MgRh5Zn4 (P4/mmm), (110) surface, 6.4 Å film
functional: PBEsol
work function: 4.79 eV

Ca3Pd9B2Ge (P-3), La substituting for Ca (12-fold site), 1 in 9
functional: SOGGA
density of states within about 0.4 eV of the Fermi level: 0.339 states/eV per atom

K2 Li2 Se1 Te1 (P4mm), neutral selenium antisite on the tellurium site, 48-atom cell
functional: rev-vdW-DF2
calculated widest gap near the Fermi level: 2.286 eV
calculated gap between filled and empty levels: 2.286 eV

Ba1 Ga1 Pd2 (11-20) surface (R-3m), 4.4 Å film
functional: PET-OMat-S (machine-learned potential)
surface energy: 0.77 J/m2

Pt5 S4 Se6 (P3m1)
functional: r²SCAN+D3(BJ)
calculated gap between filled and empty levels: 0.098 eV

Hf1 Ni2 Rh1 (P4/mmm), copper substitutional on rhodium, 1 in 8
functional: r2SCAN
density of states within about 0.4 eV of the Fermi level: 0.532 states/eV per atom
spin polarisation near the Fermi level: -36.93 %
largest spin moment on one atom: 0.221 μB

Mo1 Nb2 S8 Sn1 (P3m1), neutral sulfur monovacancy (site 1 of 8), 36-atom cell, from the pure elements
functional: rMS-RPBEl
remark: doubtful: it includes the strain energy of another functional's geometry
formation energy: 1.82 eV

AmOCl (P4/nmm), (100) surface, 9.9 Å film
functional: HSE06
remark: doubtful: it includes the strain energy of another functional's geometry
surface energy: 0.70 J/m2

Mo1 V3 (010) surface (Cmcm), 4.2 Å film
functional: PET-OMAD-S (machine-learned potential)
surface energy: 2.58 J/m2

K2NiF4-type dibarium stannate, silicon substitutional on tin, 1 in 5
functional: PBEsol
substitution energy: -2.32 eV

Mo1 S2 Se2 Sn1 (P1), antimony substitutional on sulfur (site 1 of 4), 1 in 12
functional: HISS
density of states within about 0.4 eV of the Fermi level: 0.155 states/eV per atom

C1 S4 Se3 Y8 (R-3m), neutral sulfur antisite on the selenium site, 32-atom cell, from the pure elements
functional: HSE06
remark: doubtful: it includes the strain energy of another functional's geometry
formation energy: -0.45 eV

Ni8 Ta5 (R-3m)
functional: PBEsol
elastic constant C33: 383.7 GPa
elastic constant C44: 32.21 GPa
Poisson's ratio (Hill average): 0.370
longitudinal speed of sound in a polycrystal: 4.912 km/s
transverse speed of sound in a polycrystal: 2.230 km/s
elastic Debye temperature: 317.1 K

Ta12Cr (R-3m)
functional: PBEsol
density of states within about 0.4 eV of the Fermi level: 0.822 states/eV per atom

Al4 Cu2 Ti3 (010) surface (C2/m), 4.2 Å film
functional: PBEsol
density of states within about 0.2 eV of the Fermi level: 1.010 states/eV per atom

Ag2PbBr4 (C2/m)
functional: HISS
mean electron effective mass: 0.49 m_e